Calculated properties

Crystal, Case, Method, Remark, Result
amorphous InGaZnO4 (quenching rate = 270 K/ps) with one O atom replaced by Cl, "site: O, original first shell: 3 Zn at 1.89/1.95/2.10 Å + 1 In at 2.17 Å", DFT (r2SCAN), a learned potential made the glass; not checked against measurements; one site in one model; includes a lasting rearrangement of the glass, transition level ε(+1/-1) measured down from the CBM -0.59 eV
gas-phase ionizing electron–SnCl3(OAc) collision yielding SnCl3 + OAc⁺ + 2e (fragment ion rearranged), -, r2SCAN-D4//ωB97X-D3(BJ), not checked against measurements, thermochemical onset at 0 K 11.26 eV
clean NiSi(010) slab (Miller indices referred to the Pnma cell with b shortest), "S atom (bonded to 2 Si and Ni of the surface) of adsorbed atomic S, adsorbate coverage of 0.89 per nm²", r2SCAN ΔSCF on r2SCAN+rVV10 geometries, "its lab check passed, but had no case like this; the thin slab distorts; the surface is metastable, as it has a lower form; a bond of the surface opens", "S 2p3/2 binding energy (referenced to the Fermi level, calibrated to one measured line) 161.76 eV"
single gas-phase pair of neutral Cs and Hf atoms, "lowest-energy electronic solution found, classical scattering integral over the repulsive part of the pair potential, energy as E_CM", scalar-relativistic MP2, "not checked against measurements; less sure, as one determinant describes the pair poorly", diffusion cross section at 100 eV 5.98 Å²; diffusion cross section at 300 eV 3.78 Å²
solid Al2(C5H10N)2H4 (C5H10N has SMILES C1CC[N-]CC1), 2 formula units per primitive cell of the P21/c molecular crystal, PBE0-D4//rev-vdW-DF2, "the same calculation in rev-vdW-DF2 missed its lab check on differences between like compounds; melting and decomposition are ignored; this method overstates metal-organics' vapor pressures, on average over tenfold; a very soft mode may overstate the entropy and pressure", "log10 VP (Pa, 25 °C) 0.0; log10 VP (Pa, 75 °C) 2.3; log10 VP (Pa, 125 °C) 4.0; log10 VP (Pa, 175 °C) 5.4; T_subl at p_sat = 1 Torr 343 K"
nitrogen-containing GeO2 on the (001) surface of germanium, Ge atom (bonded to 1 H at 1.52 Å and 3 Ge at 2.41 to 2.44 Å; 0.9 Å into the Ge from the interface) in a stack, r2SCAN ΔSCF on HSE06 geometries, atoms' shifts narrowly missed their lab check; one small model of the interface, "Ge 2p core-electron binding energy shift (ΔCEBE), with the average inside the germanium set to zero -0.05 eV"
the gas-phase reaction CoCp(CO) + Si(OH)(CH3)(OSiH3)2 → CoH(OSi(CH3)(OSiH3)2)Cp(CO), second reactant: a molecular model of a silanol beside a methyl; surface modeled: a low-k organosilicate, PBE0-D3(BJ)//ωB97X-D3(BJ), not checked against measurements, ΔH of reaction at 298 K 26.5 kJ/mol
the reaction AlF* + H* → Al* + HF* on Al-terminated Al3Ta(110), -, harmonic transition-state theory on r2SCAN+rVV10//rev-vdW-DF2, "the same calculation in rev-vdW-DF2 missed its lab check on barriers; a lower path, on which other bonds change too, may exist", "base-10 logarithm of the per-site forward rate constant in s⁻¹ at 200 °C and unit coverages -3.4; base-10 logarithm of the per-site forward rate constant in s⁻¹ at 300 °C and unit coverages -0.6; base-10 logarithm of the per-site forward rate constant in s⁻¹ at 400 °C and unit coverages 1.5; log10 of the reverse rate coefficient in s⁻¹ per surface site at 300 °C, for unit coverages of the reacting species 9.4"